amorphous InGaZnO4 (cooled at 270 K/ps), O atom (bonded to 1 In and 2 Ga; 2.48 Å from the defect) at interstitial H (charge -1; as a hydroxyl; nearest metals Ga at 2.5 Å, Ga at 2.6 Å, Zn at 2.6 Å, Ga at 2.8 Å and Zn at 2.9 Å) by HSE06 on r²SCAN geometries (remark: such values missed their lab check; a learned potential made the glass; it may ionize in a larger cell; metals trap two of the electrons, and in HSE06 such forms are almost never as stable as charge +1) => quadrupole coupling C_Q of ¹⁷O 5.18 MHz